| Formula | System | Method | Remark | Binding energy E<sub>b</sub> of the zirconium 3d5/2 level with respect to the vacuum level of the surface without adsorbates (calibrated to one measured line) [eV] |
|---|---|---|---|---|
| pristine (-111) facet of m-ZrO<sub>2</sub> | surface Zr atom (bonded to 6 O and H; 0.9 Å below the adsorbate-free surface's top heavy atom) beside intact adsorbed SiH2(NEt2)2, coverage 0.75 per nm² | PBEsol ΔSCF on r²SCAN+rVV10 geometries | its lab check passed, but had no case like this; its calibration, in a metal, may not carry over; less sure for a transition metal in a compound | 186.11 |